Simulation summary

crystal & space group & system & theory & remark & average DOS within approximately ±0.4 eV of the Fermi level [states/eV per atom] \\
\hline
Ta3BrCl7 & - & 2D slab & LDA & doubtful: the average over energy may be far from the value at the Fermi level itself, and can even change the other way & 0.247 \\
Hf2Ge & I4/mcm & - & PBEsol & - & 0.428 \\